Simulation summary

Compound; Symmetry; Case; Functional; Result; measured
W2AlNi; Pmm2; -; r2SCAN meta-GGA; "density 13.19 g/cm³; mean distance to the nearest neighbour 2.599 Å; lattice constant a 2.730 Å; lattice constant b 4.387 Å; lattice constant c 4.766 Å; mean distance from the Al site to its 12 nearest neighbours 2.721 Å"; -
HgIn4Bi4Se; R3m, #160; -; r2SCAN meta-GGA; "density 7.082 g/cm³; mean distance to the nearest neighbour 2.839 Å; lattice constant a 4.734 Å; lattice constant c 57.08 Å; mean distance from the Bi site to its 4 nearest neighbours 2.906 Å"; -
ZrPt3B; Pm-3m; -; r2SCAN meta-GGA; "density 14.82 g/cm³; mean distance to the nearest neighbour 2.304 Å; lattice constant a 4.255 Å; mean distance from the Pt site to its 2 nearest neighbours 2.127 Å"; -
Ta2Ti2CN; P-3m1, #164; -; r2SCAN meta-GGA; "density 10.21 g/cm³; mean distance to the nearest neighbour 2.145 Å; lattice constant a 3.056 Å; lattice constant c 9.722 Å; mean distance from the Ti site to its 3 nearest neighbours 2.114 Å"; -
V3ZnCu; I4mm, #107; -; r2SCAN meta-GGA; "density 7.200 g/cm³; mean distance to the nearest neighbour 2.521 Å; lattice constant a 3.021 Å; lattice constant c 14.24 Å; mean distance from the Zn site to its 14 nearest neighbours 2.754 Å"; -
Ni2AgSn2; P3m1, #156; -; r2SCAN meta-GGA; "density 9.081 g/cm³; mean distance to the nearest neighbour 2.590 Å; lattice constant a 4.271 Å; lattice constant c 5.357 Å; mean distance from the Ni site to its 11 nearest neighbours 2.716 Å"; -
Y4O; Pm-3m; -; r2SCAN meta-GGA; "density 5.044 g/cm³; mean distance to the nearest neighbour 2.688 Å; lattice constant a 4.964 Å; mean distance from Y to its 2 nearest neighbours 2.739 Å"; -
CoS; F-43m, #216; -; r2SCAN meta-GGA; "density 5.063 g/cm³; mean distance to the nearest neighbour 2.132 Å; lattice constant a 4.924 Å; mean distance from the Co site to its 4 nearest neighbours 2.132 Å"; CoS (P63/mmc): density = 5.95 g/cm³
B3 BeS; -; ε_biax = +0.75% in the (110) plane; r2SCAN meta-GGA; "density 2.331 g/cm³; mean distance to the nearest neighbour 2.113 Å; shortest distance from S to its first shell of neighbours 2.113 Å; longest distance from S to its first shell of neighbours 2.123 Å; strain normal to the (110) plane -0.331 %"; unstrained BeS (cubic, F-43m): density = 2.36 g/cm³ (298 K)
pyrite-type PtP2; -; -; r2SCAN meta-GGA; "density 9.096 g/cm³; mean distance to the nearest neighbour 2.256 Å; lattice constant a 5.726 Å; mean distance from the P site to its 4 nearest neighbours 2.349 Å"; density = 9.01 g/cm³, a = 5.696 Å (pyrite)
Ba5CaGa2O2; I4/mmm, #139; -; r2SCAN meta-GGA; "density 4.922 g/cm³; mean distance to the nearest neighbour 2.812 Å; lattice constant a 7.790 Å; lattice constant c 9.986 Å; mean distance from Ca to its 2 nearest neighbours 2.327 Å; mean distance from Ba to its 2 nearest neighbours 2.741 Å"; -
KBaSb; F-43m; -; r2SCAN meta-GGA; "density 3.530 g/cm³; mean distance to the nearest neighbour 3.572 Å; lattice constant a 8.248 Å; mean distance from the Sb site to its 8 nearest neighbours 3.572 Å"; -
Ca4Cd; I4/m, #87; -; r2SCAN meta-GGA; "density 2.444 g/cm³; mean distance to the nearest neighbour 3.306 Å; mean distance from the Cd site to its 8 nearest neighbours 3.306 Å"; -
Mg6Ir2Cu; P-3m1; -; r2SCAN meta-GGA; "density 6.663 g/cm³; mean distance to the nearest neighbour 2.638 Å; lattice constant a 4.512 Å; lattice constant c 8.396 Å; mean distance from the Cu site to its 8 nearest neighbours 2.665 Å"; -
BaZn3Al4; P4/mmm; -; r2SCAN meta-GGA; "density 4.537 g/cm³; mean distance to the nearest neighbour 2.711 Å; lattice constant a 4.368 Å; lattice constant c 8.465 Å; mean distance from the Ba site to its 16 nearest neighbours 3.451 Å"; -
Y4N2Br5Cl; Cm, #8; -; r2SCAN meta-GGA; "density 4.386 g/cm³; mean distance to the nearest neighbour 2.571 Å; lattice constant a 17.12 Å; lattice constant b 3.863 Å; lattice constant c 11.01 Å; β of the conventional cell 121.7 °"; -
In4Al2PSb5; P3m1, #156; -; r2SCAN meta-GGA; "density 5.050 g/cm³; mean distance to the nearest neighbour 2.680 Å; lattice constant a 4.457 Å; lattice constant c 22.04 Å; mean distance from the Sb site to its 4 nearest neighbours 2.768 Å"; -
NbRu; Cmcm; -; DFT (PBEsol); "density 10.20 g/cm³; mean distance to the nearest neighbour 2.483 Å; lattice constant a 3.004 Å; lattice constant b 9.662 Å; lattice constant c 4.352 Å; mean distance from the Ru site to its 11 nearest neighbours 2.774 Å"; -
Cd6Te3S2Se; Cm, #8; -; HSE06 hybrid DFT; "density 5.410 g/cm³; mean distance to the nearest neighbour 2.642 Å; lattice constant a 7.673 Å; lattice constant b 13.27 Å; lattice constant c 7.239 Å; β of the conventional cell 90.01 °"; -
Zr4SSe7; P3m1, #156; -; r²SCAN+D3(BJ); "density 5.223 g/cm³; mean distance to the nearest neighbour 2.668 Å; lattice constant a 3.771 Å; lattice constant c 24.52 Å; mean distance from the Zr site to its 6 nearest neighbours 2.673 Å"; -
Sc3Cu2Al; P4/mmm, #123; -; r2SCAN meta-GGA; "density 4.498 g/cm³; mean distance to the nearest neighbour 2.810 Å; lattice constant a 3.262 Å; lattice constant c 10.02 Å; mean distance from the Sc site to its 12 nearest neighbours 2.980 Å"; -
Au5SiP; P4/mmm, #123; -; r2SCAN meta-GGA; "density 13.94 g/cm³; mean distance to the nearest neighbour 2.686 Å; lattice constant a 4.268 Å; lattice constant c 6.827 Å; mean distance from the Au site to its first shell of neighbours 2.892 Å"; -
K2AcLaSe4; P2/m; -; r2SCAN meta-GGA; "density 4.699 g/cm³; mean distance to the nearest neighbour 3.142 Å; lattice constant a 7.809 Å; lattice constant b 4.508 Å; lattice constant c 8.062 Å; β of the conventional cell 108.8 °"; -
chalcopyrite GaAlAs2; I-42d; -; r2SCAN meta-GGA; "density 4.484 g/cm³; mean distance to the nearest neighbour 2.456 Å; lattice constant a 5.672 Å; lattice constant c 11.35 Å; mean distance from the As site to its 4 nearest neighbours 2.457 Å"; -
Au2CuSbS4; I-42m, #121; -; r2SCAN meta-GGA; "density 6.654 g/cm³; mean distance to the nearest neighbour 2.363 Å; lattice constant a 5.495 Å; lattice constant c 11.69 Å; mean distance from the Au site to its 4 nearest neighbours 2.488 Å"; -
Pb5SSe4; R3m, #160; -; r2SCAN meta-GGA; "density 6.154 g/cm³; mean distance to the nearest neighbour 2.816 Å; lattice constant a 4.134 Å; lattice constant c 75.68 Å; mean distance from the Pb site to its 4 nearest neighbours 3.000 Å"; -
SrAlAgSn2; I-4m2, #119; -; r2SCAN meta-GGA; "density 5.888 g/cm³; mean distance to the nearest neighbour 2.959 Å; lattice constant a 4.713 Å; lattice constant c 11.68 Å; mean distance from the Al site to its 4 nearest neighbours 2.793 Å"; -
Hf2TiTe6; C2/m, #12; -; r²SCAN+rVV10; "density 7.270 g/cm³; mean distance to the nearest neighbour 2.826 Å; lattice constant a 15.10 Å; lattice constant b 3.907 Å; lattice constant c 9.538 Å; β of the conventional cell 108.2 °"; -
InGa6As7; R3m; -; r2SCAN meta-GGA; "density 5.327 g/cm³; mean distance to the nearest neighbour 2.462 Å; lattice constant a 4.050 Å; lattice constant c 69.62 Å; mean distance from the As site to its 4 nearest neighbours 2.483 Å"; -
SOF2; P1, #1; -; rVV10; "density 2.147 g/cm³; mean distance to the nearest neighbour 1.548 Å; mean distance from the S site to its 3 nearest neighbours 1.583 Å"; -
LaCuN; P42/mmc, #131; -; r2SCAN meta-GGA; "density 6.967 g/cm³; mean distance to the nearest neighbour 2.132 Å; lattice constant a 3.784 Å; lattice constant c 7.207 Å; mean distance from the Cu site to its 2 nearest neighbours 1.892 Å"; -
ZrTa2TiB4; Pmm2; -; r2SCAN meta-GGA; "density 9.719 g/cm³; mean distance to the nearest neighbour 2.132 Å; lattice constant a 3.127 Å; lattice constant b 3.337 Å; lattice constant c 8.910 Å; mean distance from the Ti site to its 7 nearest neighbours 2.423 Å"; -